Calculations on SiH3SiH2SiH2* dissociation to SiH3SiH2* + SiH2* on CoSi2(111)-Si with rev-vdW-DF2 yield a Si-Si distance in the transition state (breaking bond) of 2.60 Å, a magnitude of the transition state's imaginary frequency (rigid slab) of 89 cm-1, a net Bader charge on the adsorbate in the transition state of 0.12 e and a zero-point correction to the forward barrier of -0.01 eV.
Calculations on an In atom (bonded to 6 O; 3.37 Å from the defect) at interstitial H (charge -1; as H on metal; nearest metals Zn at 1.7 Å, In at 1.8 Å, Zn at 3.0 Å, In at 3.2 Å and In at 3.3 Å) in a-InZnO (In:Zn = 2:1) with r2SCAN (remark: not checked against measurements; a learned potential made the glass; usually not the lowest form at this charge; without the cell's charged background, about 0.2 eV higher per unit of positive charge; with the core hole its sign may differ) yield an initial-state In 1s binding-energy shift (relative to its element's mean in the defect-free film) of 0.12 eV and an initial-state In 1s binding-energy shift (relative to the same atom without the defect) of 0.15 eV.
With HSE06 on r²SCAN+rVV10 geometries, we obtain for an M-phase (P21/c) HfO2 (011) film with 6 layers of metal ions and vacuum on both sides (clean surface) (remark: this method missed its lab check; the k-mesh can miss a band edge) an ionisation energy (from the bulk band edge, mean of both faces) of 7.01 eV.
With PBE0-D3(BJ) on r²SCAN+rVV10 geometries, we obtain for the reaction Si-C + NH3 → Si-NH2 + H-C of one molecule with one Si-C bond in non-crystalline SiCN hydrogenated to 21 at.% H (cell formula Si46N32C26H28) (a single 1.91 Å bond, picked for its low product energy, between the attacked Si (bound to 2 N, 2 C) and the leaving C (bound to 1 H, 3 Si, angles to the bond 84°, 114°, 122°)) (remark: the same calculation in r2SCAN+rVV10 missed its lab check on reaction energies; the glass is a bond-switching model; this glass's gap and easiest reactions may be those of defects) a reaction energy (from the free gas and the empty glass, negative if favourable) of -1.18 eV.
With transition-state theory on ωB97M-V//r²SCAN+rVV10, we obtain for (tert-butyl)(dimethylamino)dimethylsilane adsorbed on amorphous SiO2 with 4.1 OH per nm² (1.45 nm² cell, gas at 10 Pa) (remark: not checked against measurements; one patch of a glass that a learned potential made; the slab has a lower form) a log10 of the equilibrium fractional coverage by the intact molecule, ignoring reactions (250 °C) of -5.9.
Calculations on an O atom (bonded to 2 Si at 1.63 Å with an angle of 151°; 0.2 Å into the Si from the Si/SiO2 interface at the channel's lower face) in a stack of HfO2/SiO2 on Si(001) (model 2) with r²SCAN ΔSCF on HSE06 geometries (remark: atoms' shifts narrowly missed their lab check; one small model of the interface; includes this model's interface dipole) yield a core-level O 1s binding-energy shift (relative to the mean line inside the amorphous SiO2 on the channel's upper face) of -1.40 eV.
With LAK on r²SCAN geometries, we obtain for an O atom (bonded to 2 In and 2 Zn; to 2 In and 1 Zn without the defect; 3.82 Å from the defect) at interstitial H (charge -1; as a hydroxyl; nearest metals Zn at 2.5 Å, In at 2.8 Å, In at 2.8 Å, Ga at 3.0 Å and Ga at 3.1 Å) in amorphous In-Ga-Zn oxide (In:Ga:Zn = 4:1:1) (remark: such values missed their lab check; a learned potential made the glass; it may ionize in a larger cell; metals trap two of the electrons, and in HSE06 such forms are almost never as stable as charge +1) a quadrupole coupling C_Q of ¹⁷O of 1.55 MHz.
Calculations on NH2/TiN(100), clean surface (adsorbed as the whole molecule, 0.86 per square nanometre) with rev-vdW-DF2 yield a shortest bond from adsorbate N to surface Ti of 1.95 Å.